DFT results

* Ru<sub>5</sub>Rh<sub>4</sub>Pt (Pm, No. 6), neutral O interstitial (O<sub>i</sub>), 40 atoms/cell: r2SCAN max. displacement of host atoms 0.271 angstrom
* FeCuBi2O6 (R3), neutral O vacancy (3-fold site), 40-atom cell: r2SCAN (remark: not the ground state; doubtful) max. displacement of host atoms 0.556 angstrom
* D019 Co<sub>3</sub>Pt (P6<sub>3</sub>/mmc, No. 194), neutral B interstitial (B<sub>i</sub>), 24 atoms/cell: PBEsol max. displacement of host atoms 0.147 angstrom
* AgCu<sub>6</sub>In (P-6m2, No. 187), neutral C interstitial (C<sub>i</sub>), 24 atoms/cell: r2SCAN max. displacement of host atoms 0.322 angstrom
* BaOsBiO<sub>6</sub> (P312, No. 149), neutral F interstitial (F<sub>i</sub>), 27 atoms/cell: r2SCAN max. displacement of host atoms 0.486 angstrom
* La<sub>2</sub>MnNiO<sub>6</sub> (P2<sub>1</sub>/c, No. 14), neutral O self-interstitial (O<sub>i</sub>), 40 atoms/cell: HSE06 (remark: doubtful: the cells may differ in a second way, such as a distortion that only some of them made, so their differences needn't come from the stated change) max. displacement of host atoms 0.671 angstrom
* lithium peroxide (P-6m2, No. 187), neutral O vacancy (VO), 48 atoms/cell: r2SCAN (remark: doubtful: the cell, or its vacuum, may be too small for this result) max. displacement of host atoms 1.643 angstrom
* Hf<sub>2</sub>ZrPd<sub>4</sub>Si<sub>4</sub> (C2/m, No. 12), neutral Si self-interstitial (Si<sub>i</sub>), 33 atoms/cell: r2SCAN max. displacement of host atoms 0.463 angstrom
* La<sub>2</sub>PdGe<sub>2</sub> (C2/m, No. 12), neutral H interstitial (H<sub>i</sub>), 30 atoms/cell: r2SCAN max. displacement of host atoms 0.180 angstrom
* PbPo (Fm-3m), neutral H interstitial, 32-atom cell: r2SCAN max. displacement of host atoms 0.415 angstrom
* Sn<sub>3</sub>Ge<sub>4</sub> (P-1, No. 2), neutral Sn self-interstitial (Sn<sub>i</sub>), 28 atoms/cell: r2SCAN max. displacement of host atoms 1.424 angstrom
* BSeS (P-1), neutral Li interstitial, 36-atom cell: r2SCAN+D3(BJ) max. displacement of host atoms 0.341 angstrom
* MgTa3Fe8 (P3m1), neutral Fe vacancy (site 2 of 4), 36-atom cell: r2SCAN max. displacement of host atoms 0.106 angstrom
* Y<sub>4</sub>PdGa<sub>12</sub> (Im-3m, No. 229), neutral N interstitial (N<sub>i</sub>), 34 atoms/cell: r2SCAN max. displacement of host atoms 0.293 angstrom
* ordered Hf<sub>0.5</sub>Zr<sub>0.5</sub>O<sub>2</sub> (I4<sub>1</sub>/a, No. 88), neutral O vacancy (VO), 24 atoms/cell: r2SCAN max. displacement of host atoms 0.243 angstrom
* CaPt<sub>3</sub>B (P-6m2, No. 187), neutral antisite Ca on the Pt sublattice (CaPt), 30 atoms/cell: r2SCAN max. displacement of host atoms 0.261 angstrom